Relaxed structures from a DFT study of Ta on Si's site at the Si core of the basal 90° Shockley partial in SiC (P63mc)

They can include metastable forms and reference structures, such as a clean host or a free molecule. Learned potentials proposed many of the starting structures, and made any amorphous part.

The defect in the dipole's cell (C448Si447Ta, charge +2, net moment 1 μB), relaxed in r2SCAN:
896
Lattice="19.5527 -20.1928 -1.5565 17.7566 20.1928 1.5522 0 0 12.3107" pbc="T T T"
Si 8.975 -2.386 -0.185
C 8.89 -5.504 -0.063
C 17.578 -17.965 -0.011
Si 19.374 -17.34 -0.007
C 19.454 -15.449 -0.009
Si 15.941 -14.793 -0.01
Si 21.245 -14.823 -0.011
C 15.969 -12.906 -0.011
C 21.283 -12.92 -0.013
Si 14.206 -12.274 -0.011
Si 19.512 -12.288 -0.011
Si 24.853 -12.312 -0.02
C 14.203 -10.403 -0.012
C 19.52 -10.396 -0.011
C 24.866 -10.396 -0.015
Si 12.428 -9.789 -0.013
Si 17.741 -9.766 -0.011
Si 23.082 -9.759 -0.012
Si 28.435 -9.767 -0.016
C 12.411 -7.917 -0.019
C 17.719 -7.873 -0.01
C 23.075 -7.844 -0.01
C 28.447 -7.83 -0.01
Si 8.883 -7.351 -0.035
Si 14.169 -7.282 -0.012
Si 19.486 -7.242 -0.009
Si 24.854 -7.207 -0.008
Si 30.247 -7.223 -0.013
C 14.129 -5.406 -0.009
C 19.433 -5.351 -0.008
C 24.823 -5.286 -0.005
C 30.28 -5.305 -0.012
Si 10.644 -4.887 -0.019
Si 5.412 -4.811 -0.021
Si 15.871 -4.749 -0.006
Si 21.193 -4.708 -0.008
Si 32.106 -4.703 -0.006
Si 26.606 -4.649 0.039
C 10.653 -3.056 -0.009
C 5.493 -2.925 -0.018
C 15.771 -2.857 0.001
C 21.077 -2.81 -0.009
C 32.212 -2.795 -0.002
Si 13.985 -2.254 0.003
Si 3.795 -2.237 0.011
Si 19.253 -2.197 -0.004
Si 24.582 -2.104 0.018
Si 30.452 -2.129 -0.014
C 13.783 -0.366 0.028
C 19.049 -0.311 -0.001
C 36.01 -0.304 -0.002
C 4.056 -0.345 0.072
Si 5.935 0.244 0.123
Si 11.988 0.229 0.071
C 26.496 -2.698 0.159
Si 27.147 0.567 0.39
Si 9.405 0.204 1.201
C 8.073 -3.027 1.363
Si 25.046 0.544 1.417
C 8.967 2.096 1.413
C 20.232 -17.979 1.534
C 22.119 -15.465 1.53
C 16.805 -15.433 1.528
Si 23.921 -14.851 1.522
Si 18.586 -14.807 1.528
C 13.324 -12.885 1.529
C 18.622 -12.912 1.527
C 23.953 -12.938 1.521
Si 16.856 -12.281 1.527
Si 22.178 -12.296 1.526
C 11.548 -10.411 1.527
C 16.859 -10.399 1.527
C 22.19 -10.393 1.527
C 27.54 -10.408 1.522
Si 9.772 -9.805 1.524
Si 15.083 -9.776 1.527
Si 20.407 -9.763 1.528
Si 25.76 -9.759 1.525
C 9.765 -7.943 1.511
C 15.062 -7.894 1.526
C 20.39 -7.862 1.529
C 25.763 -7.831 1.529
Si 11.529 -7.324 1.526
Si 16.821 -7.257 1.529
Si 22.163 -7.228 1.53
Si 27.551 -7.199 1.534
C 6.259 -5.455 1.516
C 11.509 -5.464 1.529
C 16.77 -5.372 1.532
C 22.115 -5.33 1.531
C 27.56 -5.267 1.545
Si 8.031 -4.876 1.457
Si 13.24 -4.787 1.53
Si 18.521 -4.727 1.532
Si 23.883 -4.678 1.536
Si 29.395 -4.67 1.532
C 2.894 -2.87 1.542
C 13.166 -2.897 1.541
C 18.408 -2.833 1.536
C 23.756 -2.779 1.543
C 29.469 -2.765 1.528
Si 6.375 -2.357 1.526
Si 11.395 -2.311 1.526
Si 16.603 -2.216 1.542
Si 21.915 -2.173 1.538
Si 33.145 -2.18 1.538
C 21.68 -0.291 1.535
C 33.358 -0.284 1.51
Si 19.877 0.333 1.543
Si 35.17 0.339 1.531
Si 29.936 0.398 1.516
C 19.718 2.223 1.543
Si 5.184 2.797 1.545
Si 10.751 2.757 1.515
Si 16.148 2.823 1.546
Si 21.455 2.874 1.543
Si 31.862 2.897 1.543
C 5.248 4.699 1.536
C 10.687 4.66 1.531
C 16.065 4.713 1.543
C 21.391 4.754 1.546
C 31.92 4.777 1.544
Si 7.057 5.307 1.508
Si 12.468 5.314 1.539
Si 17.833 5.357 1.543
Si 28.425 5.463 1.548
C 7.077 7.231 1.526
C 12.443 7.226 1.54
C 17.797 7.251 1.543
C 23.116 7.287 1.548
C 28.425 7.321 1.543
Si 10.655 7.85 1.538
Si 16.012 7.869 1.543
Si 21.338 7.892 1.545
Si 26.65 7.921 1.548
C 10.659 9.771 1.542
C 16.008 9.764 1.544
C 21.329 9.767 1.543
C 26.644 9.777 1.539
Si 14.232 10.397 1.544
Si 19.558 10.398 1.544
Si 24.867 10.387 1.54
C 14.256 12.306 1.547
C 19.574 12.288 1.545
C 24.867 12.252 1.535
Si 16.046 12.926 1.547
Si 21.35 12.9 1.542
C 21.392 14.781 1.543
Si 27.684 -2.094 1.642
C 11.154 -0.421 1.592
C 1.346 -0.316 1.552
C 16.389 -0.331 1.559
Si 3.157 0.304 1.569
Si 14.565 0.285 1.584
C 3.354 2.195 1.552
C 14.379 2.178 1.55
C 30.083 2.284 1.556
C 24.905 2.391 1.551
Si 26.654 3.008 1.602
C 26.661 4.851 1.573
Si 23.138 5.414 1.553
C 16.103 14.822 1.55
Si 17.901 15.449 1.55
C 18.013 17.346 1.557
Si 16.27 17.992 1.555
C 28.16 -0.239 1.719
C 6.746 -0.522 1.758
C 8.278 -0.526 2.472
Si 8.809 -2.357 2.906
Si 8.883 -7.338 3.046
C 8.879 -5.479 3.02
Si 10.618 -4.831 3.049
Si 24.672 -2.121 3.045
C 30.798 -0.253 3.021
C 24.402 -0.238 3.003
Si 7.942 2.719 2.972
C 7.954 4.642 3.026
C 17.574 -17.964 3.067
Si 19.371 -17.339 3.07
C 19.452 -15.448 3.068
Si 15.951 -14.78 3.068
Si 21.243 -14.822 3.067
C 15.975 -12.899 3.068
C 21.281 -12.92 3.065
Si 14.208 -12.275 3.069
Si 19.511 -12.287 3.067
Si 24.855 -12.314 3.058
C 14.205 -10.405 3.067
C 19.519 -10.396 3.067
C 24.867 -10.398 3.063
Si 12.431 -9.794 3.065
Si 17.74 -9.767 3.067
Si 23.084 -9.758 3.066
Si 28.435 -9.766 3.064
C 12.417 -7.927 3.06
C 17.718 -7.875 3.068
C 23.076 -7.844 3.067
C 28.444 -7.832 3.072
Si 14.171 -7.284 3.063
Si 19.486 -7.243 3.069
Si 24.857 -7.204 3.068
Si 30.24 -7.216 3.075
C 14.131 -5.407 3.064
C 19.432 -5.352 3.071
C 24.832 -5.286 3.067
C 30.268 -5.293 3.084
Si 5.413 -4.817 3.065
Si 15.87 -4.747 3.071
Si 21.192 -4.71 3.071
Si 32.098 -4.705 3.075
Si 26.621 -4.63 3.076
C 5.5 -2.939 3.073
C 10.575 -2.937 3.056
C 15.767 -2.854 3.078
C 21.072 -2.815 3.075
C 32.19 -2.804 3.08
C 26.575 -2.69 3.082
Si 3.791 -2.247 3.081
Si 13.975 -2.248 3.085
Si 19.252 -2.199 3.077
Si 30.423 -2.125 3.076
C 13.696 -0.366 3.14
C 3.974 -0.349 3.111
C 19.043 -0.315 3.076
C 36.004 -0.303 3.078
Si 5.768 0.241 3.147
Si 0.511 0.323 3.095
Si 17.238 0.313 3.088
Si 22.536 0.367 3.051
Si 32.568 0.369 3.06
C 6.069 2.132 3.068
C 11.66 2.12 3.086
C 17.066 2.205 3.083
C 22.349 2.25 3.082
C 32.707 2.255 3.079
C 27.523 2.377 3.146
Si 2.491 2.832 3.094
Si 13.449 2.782 3.09
Si 18.817 2.847 3.08
Si 24.06 2.94 3.102
Si 34.49 2.874 3.078
Si 29.279 3.002 3.089
C 13.375 4.681 3.08
C 18.738 4.732 3.082
C 24.027 4.805 3.101
C 29.298 4.847 3.083
Si 9.758 5.277 3.065
Si 15.154 5.335 3.082
Si 20.494 5.379 3.083
Si 31.071 5.438 3.082
Si 25.777 5.453 3.108
C 9.758 7.208 3.075
C 15.122 7.238 3.082
C 20.462 7.265 3.083
C 25.768 7.313 3.091
Si 7.978 7.86 3.069
Si 13.333 7.857 3.082
Si 18.681 7.88 3.082
Si 23.991 7.91 3.086
Si 29.31 7.922 3.083
C 13.334 9.764 3.083
C 18.673 9.766 3.082
C 23.983 9.772 3.08
Si 11.557 10.411 3.083
Si 16.9 10.398 3.083
Si 22.211 10.394 3.081
C 11.575 12.336 3.088
C 16.922 12.296 3.085
C 22.218 12.272 3.08
Si 13.375 12.942 3.086
Si 18.704 12.918 3.085
Si 23.992 12.87 3.074
C 13.423 14.845 3.09
C 18.759 14.808 3.088
Si 20.545 15.428 3.085
Si 15.236 15.462 3.09
C 15.346 17.364 3.095
Si 18.92 17.979 3.096
Si 11.817 0.219 3.188
Si 27.856 0.577 3.422
Si 8.34 0.213 4.293
C 8.059 -3.006 4.496
Si 29.994 0.542 4.498
C 8.795 2.082 4.503
C 20.23 -17.978 4.608
Si 22.04 -17.358 4.611
C 22.119 -15.463 4.604
C 16.803 -15.435 4.607
Si 18.586 -14.808 4.608
Si 23.92 -14.849 4.597
C 13.321 -12.891 4.608
C 18.622 -12.913 4.606
C 23.953 -12.937 4.597
Si 16.856 -12.28 4.607
Si 22.178 -12.296 4.603
C 11.549 -10.411 4.604
C 16.858 -10.398 4.607
C 22.19 -10.393 4.604
C 27.539 -10.41 4.599
Si 9.773 -9.806 4.599
Si 15.083 -9.774 4.605
Si 20.408 -9.762 4.606
Si 25.76 -9.758 4.603
C 9.765 -7.945 4.584
C 15.061 -7.892 4.604
C 20.392 -7.86 4.607
C 25.761 -7.829 4.607
Si 11.528 -7.322 4.59
Si 16.821 -7.257 4.607
Si 22.167 -7.225 4.607
Si 27.545 -7.188 4.611
C 6.259 -5.461 4.598
C 11.507 -5.459 4.582
C 16.769 -5.372 4.609
C 22.124 -5.324 4.608
C 27.537 -5.247 4.622
Si 8.022 -4.867 4.556
Si 13.246 -4.798 4.604
Si 18.52 -4.728 4.61
Si 23.899 -4.672 4.606
Si 29.345 -4.618 4.609
C 2.898 -2.865 4.622
C 13.18 -2.918 4.613
C 18.404 -2.834 4.613
C 23.809 -2.765 4.599
C 29.342 -2.636 4.606
Si 11.414 -2.364 4.626
Si 6.379 -2.298 4.609
Si 16.603 -2.217 4.617
Si 21.94 -2.174 4.604
Si 33.14 -2.18 4.61
C 1.362 -0.317 4.642
C 16.401 -0.331 4.624
C 21.697 -0.292 4.585
C 33.359 -0.285 4.608
Si 14.589 0.287 4.641
Si 19.882 0.332 4.605
Si 35.168 0.339 4.618
Si 25.111 0.4 4.589
C 3.368 2.19 4.635
C 14.395 2.18 4.623
C 19.717 2.222 4.618
C 24.955 2.289 4.63
C 30.133 2.384 4.623
Si 10.681 2.684 4.599
Si 5.204 2.783 4.628
Si 16.155 2.826 4.621
Si 21.454 2.872 4.617
Si 31.895 2.94 4.62
C 10.654 4.619 4.61
C 5.256 4.688 4.616
C 16.069 4.714 4.62
C 21.39 4.753 4.622
C 26.661 4.835 4.648
C 31.937 4.806 4.62
Si 7.064 5.293 4.588
Si 12.45 5.294 4.616
Si 17.835 5.359 4.62
Si 23.135 5.423 4.628
Si 28.425 5.452 4.632
C 7.08 7.223 4.604
C 12.435 7.215 4.618
C 17.799 7.252 4.621
C 23.114 7.293 4.625
C 28.425 7.315 4.624
Si 10.652 7.85 4.615
Si 16.013 7.869 4.62
Si 21.337 7.894 4.622
Si 26.65 7.919 4.627
C 10.658 9.771 4.619
C 16.009 9.764 4.621
C 21.328 9.769 4.62
C 26.643 9.775 4.617
Si 14.233 10.4 4.621
Si 19.558 10.398 4.621
Si 24.868 10.388 4.618
C 14.256 12.308 4.624
C 19.574 12.287 4.622
C 24.868 12.256 4.612
Si 16.047 12.927 4.624
Si 21.349 12.899 4.62
C 16.103 14.823 4.627
C 21.392 14.779 4.622
Si 17.901 15.45 4.628
C 18.013 17.349 4.635
Si 16.268 17.993 4.634
Si 27.394 -2.073 4.667
C 6.595 -0.402 4.688
Si 3.185 0.299 4.668
Si 26.662 2.984 4.674
C 11.023 -0.534 4.836
C 26.899 -0.233 4.776
C 9.482 -0.554 5.513
Si 8.975 -2.386 5.971
C 17.579 -17.965 6.143
Si 19.375 -17.34 6.148
C 19.454 -15.448 6.146
Si 15.941 -14.793 6.146
Si 21.245 -14.823 6.145
C 15.969 -12.906 6.145
C 21.283 -12.92 6.143
Si 14.206 -12.273 6.145
Si 19.512 -12.288 6.144
Si 24.853 -12.312 6.136
C 14.203 -10.403 6.144
C 19.52 -10.396 6.144
C 24.865 -10.398 6.141
Si 12.428 -9.789 6.142
Si 17.741 -9.766 6.145
Si 23.083 -9.758 6.143
Si 28.435 -9.768 6.139
C 12.411 -7.917 6.137
C 17.719 -7.874 6.145
C 23.076 -7.844 6.146
C 28.445 -7.833 6.145
Si 8.883 -7.351 6.121
Si 14.169 -7.282 6.144
Si 19.486 -7.243 6.146
Si 24.856 -7.204 6.146
Si 30.24 -7.216 6.137
C 8.89 -5.504 6.093
C 14.128 -5.406 6.147
C 19.433 -5.351 6.147
C 30.266 -5.293 6.134
Si 10.644 -4.887 6.136
Si 5.412 -4.811 6.135
Si 15.87 -4.749 6.149
Si 21.194 -4.709 6.145
Si 32.093 -4.698 6.143
C 10.653 -3.056 6.147
C 5.494 -2.925 6.137
C 21.077 -2.811 6.141
C 32.173 -2.788 6.139
Si 19.254 -2.198 6.148
Si 30.391 -2.12 6.124
C 24.255 -0.257 6.105
C 30.644 -0.225 6.086
Si 22.485 0.362 6.131
Si 32.514 0.375 6.13
C 11.687 2.121 6.142
Si 7.953 2.723 6.091
C 7.957 4.646 6.126
Si 9.758 5.281 6.144
Si 7.978 7.859 6.146
C 24.829 -5.284 6.152
Si 26.619 -4.631 6.179
C 15.77 -2.858 6.156
C 26.57 -2.689 6.233
Si 13.984 -2.254 6.159
Si 3.796 -2.237 6.166
Si 24.64 -2.121 6.164
C 13.782 -0.367 6.183
C 4.057 -0.345 6.227
C 19.05 -0.313 6.152
C 36.012 -0.304 6.151
Si 11.988 0.229 6.226
Si 0.506 0.324 6.168
Si 17.232 0.313 6.166
C 6.099 2.141 6.184
C 17.064 2.204 6.162
C 22.344 2.25 6.153
C 32.697 2.255 6.157
C 27.512 2.357 6.226
Si 13.461 2.794 6.153
Si 18.816 2.845 6.159
Si 24.059 2.943 6.152
Si 34.487 2.871 6.16
Si 29.269 2.956 6.18
C 13.38 4.688 6.156
C 18.738 4.73 6.159
C 24.026 4.805 6.16
C 29.292 4.819 6.17
Si 15.157 5.338 6.157
Si 20.494 5.378 6.16
Si 25.779 5.449 6.181
Si 31.064 5.428 6.162
C 9.758 7.21 6.152
C 15.123 7.24 6.158
C 20.462 7.264 6.161
C 25.769 7.31 6.168
Si 13.334 7.856 6.156
Si 18.681 7.88 6.16
Si 23.992 7.909 6.163
Si 29.31 7.923 6.16
C 13.335 9.763 6.158
C 18.673 9.765 6.16
C 23.984 9.772 6.157
Si 11.558 10.408 6.158
Si 16.9 10.397 6.16
Si 22.211 10.393 6.159
C 11.578 12.329 6.162
C 16.923 12.296 6.162
C 22.219 12.271 6.158
Si 13.375 12.941 6.164
Si 18.704 12.918 6.162
Si 23.993 12.868 6.153
C 13.424 14.845 6.167
C 18.759 14.808 6.164
Si 20.546 15.43 6.164
Si 15.235 15.462 6.166
C 15.342 17.363 6.17
Si 18.923 17.98 6.175
Si 5.935 0.244 6.279
Si 27.179 0.552 6.505
Si 9.405 0.204 7.357
C 8.073 -3.027 7.518
Si 8.031 -4.876 7.613
Si 25.053 0.545 7.577
C 8.966 2.096 7.568
C 20.232 -17.979 7.689
C 22.12 -15.465 7.685
C 16.805 -15.434 7.684
Si 23.921 -14.851 7.677
Si 18.586 -14.807 7.684
C 13.324 -12.885 7.684
C 18.622 -12.912 7.683
C 23.953 -12.938 7.677
Si 16.856 -12.281 7.683
Si 22.178 -12.296 7.681
C 11.548 -10.411 7.682
C 16.859 -10.399 7.683
C 22.19 -10.394 7.682
C 27.54 -10.408 7.678
Si 9.772 -9.805 7.679
Si 15.083 -9.776 7.683
Si 20.407 -9.763 7.683
Si 25.76 -9.759 7.68
C 9.765 -7.943 7.667
C 15.062 -7.894 7.681
C 20.39 -7.862 7.685
C 25.763 -7.832 7.684
Si 11.529 -7.324 7.681
Si 16.821 -7.257 7.684
Si 22.163 -7.229 7.684
Si 27.551 -7.2 7.687
C 6.258 -5.455 7.672
C 11.508 -5.464 7.685
C 16.77 -5.372 7.687
C 22.115 -5.331 7.686
C 27.56 -5.27 7.698
Si 13.24 -4.787 7.685
Si 18.521 -4.727 7.687
Si 23.882 -4.68 7.684
Si 29.396 -4.671 7.687
C 2.894 -2.87 7.697
C 13.166 -2.897 7.697
C 18.407 -2.833 7.689
C 23.757 -2.78 7.679
C 29.469 -2.766 7.692
Si 6.375 -2.357 7.682
Si 11.394 -2.311 7.681
Si 16.602 -2.217 7.696
Si 21.917 -2.175 7.681
Si 33.146 -2.18 7.675
Si 27.679 -2.103 7.716
C 11.154 -0.421 7.748
C 1.347 -0.316 7.707
C 16.388 -0.331 7.713
C 21.688 -0.291 7.68
C 33.363 -0.284 7.66
Si 3.157 0.304 7.723
Si 14.564 0.285 7.738
Si 19.88 0.333 7.692
Si 35.172 0.339 7.682
Si 29.937 0.401 7.678
C 3.354 2.195 7.707
C 14.379 2.178 7.705
C 19.719 2.223 7.696
C 30.082 2.285 7.715
C 24.909 2.387 7.71
Si 5.184 2.797 7.7
Si 10.751 2.756 7.671
Si 16.148 2.823 7.701
Si 21.457 2.874 7.694
Si 31.863 2.898 7.701
C 5.248 4.699 7.691
C 10.687 4.66 7.686
C 16.065 4.713 7.698
C 21.392 4.754 7.699
C 26.663 4.846 7.73
C 31.92 4.778 7.7
Si 7.057 5.307 7.664
Si 12.468 5.314 7.694
Si 17.833 5.357 7.698
Si 23.139 5.414 7.704
Si 28.425 5.462 7.705
C 7.077 7.23 7.682
C 12.443 7.225 7.696
C 17.797 7.251 7.698
C 23.117 7.287 7.701
C 28.425 7.321 7.699
Si 10.655 7.849 7.692
Si 16.012 7.869 7.698
Si 21.338 7.892 7.699
Si 26.65 7.921 7.704
C 10.659 9.77 7.696
C 16.008 9.764 7.699
C 21.329 9.767 7.698
C 26.644 9.777 7.694
Si 14.232 10.397 7.698
Si 19.558 10.397 7.699
Si 24.867 10.387 7.696
C 14.256 12.305 7.7
C 19.574 12.287 7.7
C 24.867 12.252 7.691
Si 16.047 12.926 7.701
Si 21.35 12.9 7.698
C 16.104 14.821 7.703
C 21.393 14.781 7.699
Si 17.901 15.448 7.704
C 18.014 17.346 7.709
Si 16.271 17.992 7.706
Si 26.658 3 7.757
C 6.746 -0.522 7.914
C 28.145 -0.243 7.872
C 8.277 -0.526 8.627
Si 8.809 -2.357 9.061
Si 7.942 2.719 9.127
C 17.576 -17.965 9.222
Si 19.371 -17.339 9.226
C 19.452 -15.448 9.223
Si 15.95 -14.782 9.223
Si 21.243 -14.822 9.222
C 15.975 -12.9 9.223
C 21.281 -12.92 9.22
Si 14.208 -12.276 9.224
Si 19.511 -12.288 9.222
Si 24.855 -12.314 9.214
C 14.205 -10.406 9.222
C 19.519 -10.396 9.223
C 24.867 -10.397 9.219
Si 12.431 -9.794 9.22
Si 17.74 -9.767 9.223
Si 23.083 -9.76 9.221
Si 28.435 -9.767 9.219
C 12.417 -7.927 9.215
C 17.718 -7.875 9.223
C 23.074 -7.846 9.223
C 28.447 -7.83 9.228
Si 8.883 -7.338 9.201
Si 14.171 -7.283 9.219
Si 19.485 -7.243 9.224
Si 24.854 -7.21 9.222
Si 30.247 -7.223 9.226
C 8.879 -5.479 9.176
C 14.132 -5.407 9.22
C 19.431 -5.352 9.226
C 24.824 -5.292 9.224
C 30.283 -5.306 9.229
Si 5.413 -4.817 9.221
Si 10.618 -4.831 9.205
Si 15.87 -4.747 9.226
Si 21.191 -4.71 9.224
Si 26.607 -4.656 9.213
Si 32.113 -4.709 9.224
C 5.499 -2.939 9.229
C 10.575 -2.937 9.212
C 15.768 -2.853 9.233
C 21.072 -2.814 9.223
C 32.23 -2.811 9.22
C 26.501 -2.712 9.157
Si 3.79 -2.247 9.236
Si 13.976 -2.248 9.241
Si 19.251 -2.199 9.228
Si 24.623 -2.112 9.19
Si 30.484 -2.134 9.21
C 19.042 -0.314 9.227
C 30.813 -0.258 9.171
C 36.005 -0.303 9.232
C 24.387 -0.23 9.159
Si 0.511 0.323 9.25
Si 17.238 0.313 9.24
Si 22.521 0.372 9.203
Si 32.574 0.364 9.21
C 6.068 2.132 9.223
C 11.66 2.12 9.242
C 17.066 2.205 9.237
C 22.344 2.253 9.235
C 32.709 2.252 9.234
Si 2.491 2.832 9.249
Si 13.449 2.782 9.245
Si 18.816 2.847 9.234
Si 34.49 2.873 9.234
Si 29.281 3.002 9.25
C 7.953 4.642 9.181
C 13.375 4.681 9.236
C 18.738 4.732 9.236
C 29.298 4.847 9.24
Si 9.758 5.277 9.22
Si 15.154 5.335 9.238
Si 20.494 5.379 9.237
Si 31.071 5.438 9.239
C 9.758 7.208 9.23
C 15.122 7.238 9.237
C 20.462 7.265 9.238
C 25.768 7.313 9.246
Si 7.978 7.86 9.225
Si 13.333 7.857 9.237
Si 18.681 7.88 9.237
Si 23.991 7.91 9.241
Si 29.31 7.921 9.238
C 13.334 9.764 9.238
C 18.673 9.766 9.237
C 23.983 9.772 9.235
Si 11.557 10.411 9.235
Si 16.9 10.398 9.238
Si 22.211 10.394 9.236
C 11.575 12.336 9.236
C 16.922 12.296 9.239
C 22.218 12.272 9.236
Si 13.375 12.942 9.237
Si 18.704 12.918 9.239
Si 23.992 12.87 9.229
C 13.424 14.845 9.236
C 18.759 14.808 9.242
Si 20.545 15.428 9.24
Si 15.236 15.462 9.24
C 15.347 17.363 9.239
Si 18.92 17.979 9.25
C 13.697 -0.366 9.295
C 3.974 -0.349 9.266
Si 5.768 0.241 9.302
Si 11.817 0.22 9.343
C 27.526 2.376 9.308
Si 24.052 2.95 9.255
C 24.024 4.81 9.253
Si 25.777 5.453 9.262
Si 27.859 0.573 9.59
Si 8.34 0.214 10.449
Si 29.987 0.523 10.641
C 9.766 -7.945 10.74
Si 11.528 -7.322 10.745
C 11.507 -5.458 10.738
Si 8.022 -4.867 10.712
C 8.059 -3.006 10.652
C 21.683 -0.289 10.737
C 8.795 2.082 10.658
Si 7.064 5.293 10.743
C 20.23 -17.978 10.764
Si 22.04 -17.358 10.767
C 22.119 -15.463 10.759
C 16.803 -15.436 10.762
Si 18.585 -14.808 10.763
Si 23.92 -14.849 10.752
C 13.321 -12.891 10.763
C 18.622 -12.913 10.762
C 23.953 -12.937 10.752
Si 16.856 -12.281 10.762
Si 22.178 -12.296 10.758
C 11.549 -10.411 10.759
C 16.858 -10.399 10.762
C 22.19 -10.394 10.76
C 27.54 -10.409 10.754
Si 9.773 -9.806 10.754
Si 15.083 -9.774 10.761
Si 20.407 -9.762 10.761
Si 25.762 -9.758 10.758
C 15.061 -7.892 10.76
C 20.391 -7.86 10.762
C 25.764 -7.824 10.762
Si 16.821 -7.257 10.762
Si 22.165 -7.227 10.762
Si 27.551 -7.188 10.767
C 6.259 -5.461 10.753
C 16.769 -5.371 10.765
C 22.121 -5.325 10.763
C 27.549 -5.214 10.777
Si 13.246 -4.798 10.759
Si 18.52 -4.727 10.765
Si 23.891 -4.674 10.761
Si 29.401 -4.643 10.763
C 2.896 -2.865 10.777
C 13.181 -2.918 10.769
C 18.407 -2.833 10.768
C 23.791 -2.765 10.753
C 29.521 -2.699 10.756
Si 11.414 -2.364 10.781
Si 6.379 -2.298 10.765
Si 16.604 -2.217 10.772
Si 21.923 -2.171 10.758
Si 33.157 -2.181 10.765
Ta 27.472 -2.071 10.82
C 6.594 -0.402 10.844
C 1.361 -0.317 10.798
C 16.402 -0.331 10.779
C 33.365 -0.286 10.762
Si 3.184 0.299 10.824
Si 14.59 0.287 10.796
Si 19.875 0.333 10.759
Si 35.17 0.339 10.773
Si 25.044 0.44 10.757
C 3.368 2.19 10.791
C 14.395 2.18 10.778
C 19.713 2.223 10.772
C 24.933 2.313 10.788
C 30.134 2.373 10.778
Si 10.681 2.684 10.754
Si 5.204 2.782 10.784
Si 16.155 2.826 10.776
Si 21.448 2.875 10.773
Si 31.894 2.933 10.775
Si 26.655 2.982 10.833
C 10.654 4.619 10.766
C 5.256 4.688 10.771
C 16.07 4.714 10.775
C 21.389 4.755 10.776
C 26.658 4.834 10.804
C 31.937 4.802 10.776
Si 12.451 5.294 10.771
Si 17.836 5.359 10.775
Si 23.132 5.426 10.783
Si 28.423 5.451 10.788
C 7.08 7.223 10.759
C 12.435 7.215 10.773
C 17.799 7.252 10.776
C 23.113 7.295 10.78
C 28.424 7.314 10.779
Si 10.653 7.85 10.769
Si 16.013 7.869 10.775
Si 21.336 7.895 10.777
Si 26.65 7.919 10.782
C 10.659 9.772 10.773
C 16.009 9.764 10.776
C 21.327 9.769 10.776
C 26.643 9.775 10.772
Si 14.233 10.4 10.776
Si 19.557 10.398 10.777
Si 24.868 10.388 10.773
C 14.256 12.309 10.777
C 19.573 12.287 10.778
C 24.868 12.256 10.768
Si 16.047 12.927 10.778
Si 21.349 12.899 10.776
C 16.103 14.823 10.78
C 21.392 14.78 10.777
Si 17.901 15.45 10.781
C 18.013 17.349 10.788
Si 16.268 17.993 10.784
C 26.799 -0.149 10.95
C 11.024 -0.534 10.991
C 9.483 -0.554 11.668
C 30.658 -0.232 12.239
Si 7.953 2.723 12.246
C 24.214 -0.249 12.266
Si 0.505 0.324 12.325
Si 17.231 0.313 12.322
Si 22.46 0.364 12.292
Si 32.516 0.372 12.283
C 6.099 2.141 12.339
C 11.687 2.121 12.297
C 17.063 2.204 12.318
C 22.334 2.253 12.31
C 32.699 2.253 12.312
Si 13.462 2.794 12.309
Si 18.815 2.845 12.315
Si 34.487 2.87 12.314
Si 24.046 2.954 12.314
Si 29.269 2.952 12.332
C 7.957 4.646 12.281
C 13.38 4.688 12.311
C 18.737 4.731 12.315
C 24.021 4.812 12.317
C 29.292 4.817 12.324
Si 9.759 5.281 12.3
Si 15.157 5.338 12.312
Si 20.494 5.378 12.317
Si 31.064 5.427 12.316
Si 25.776 5.452 12.336
C 9.759 7.21 12.307
C 15.124 7.239 12.313
C 20.462 7.264 12.316
C 25.768 7.312 12.323
Si 7.978 7.859 12.302
Si 13.334 7.856 12.311
Si 18.681 7.88 12.316
Si 23.991 7.909 12.319
Si 29.31 7.923 12.315
C 13.336 9.763 12.313
C 18.673 9.766 12.316
C 23.983 9.772 12.313
Si 11.559 10.406 12.314
Si 16.9 10.398 12.316
Si 22.211 10.393 12.314
C 11.58 12.326 12.318
C 16.921 12.297 12.317
C 22.218 12.271 12.313
Si 13.378 12.94 12.319
Si 18.704 12.918 12.317
Si 23.992 12.868 12.308
C 13.429 14.843 12.322
C 18.758 14.809 12.32
Si 20.545 15.431 12.319
Si 15.24 15.461 12.321
C 15.353 17.361 12.325
Si 18.921 17.98 12.331
C 27.511 2.361 12.384
